Simulation summary

- amorphous InGaZnO4 generated with a cooling rate of 270 K/ps, O atom (bonded to 1 In and 2 Ga; to 2 In and 2 Ga without the defect; 3.10 Å from the defect) at an O vacancy (charge 0; the missing O was bonded to 2 In and 1 Ga; nearest metals In at 1.7 Å, In at 1.8 Å, Ga at 2.4 Å, Ga at 3.5 Å and In at 3.7 Å): HSE06 on r2SCAN geometries (remark: such values missed their lab check; a learned potential made the glass; includes a lasting rearrangement of the glass) oxygen-17 quadrupolar coupling C_Q 3.14 MHz
- tetragonal (P42/nmc) ZrO2 with Ba on 3.12% of the cation sites and compensating vacancies on 1.56% of the O sites, clamped to the polar phase's (111) plane at +2% biaxial strain, in its own lowest orientation, one quasi-random Zr31BaO63 cell: r²SCAN (remark: the same calculation in r2SCAN+rVV10 missed its lab check; the tetragonal cell is distorted, and is tetragonal only on average) direction-averaged clamped-strain static permittivity 36.4, static ε^S33 in the film frame, fourfold axis at ~55° to the film normal 28.9, lowest principal clamped static permittivity ε^S 22.7, intermediate principal static dielectric constant at constant strain 33.4, largest principal static dielectric constant at fixed strain 53.1
- initially unpassivated molybdenum (110) surface with bromine adsorbed to an areal density of 4.8 atoms/nm², reaction 1/2 Br2(g) → Br(surface), in-plane supercell area: 0.84 nm2: r2SCAN+rVV10 (remark: this method missed its lab check) mean energy change of the reaction on going from zero to this coverage -3.07 eV, mean reaction energy between 3.6 nm⁻² and this coverage -3.01 eV
- α-Al2O3, C–C complex (C_O–C_O), C1-symmetric defect with net charge +2: HSE06 at r2SCAN's lattice d(C–C) at the defect 1.246 angstrom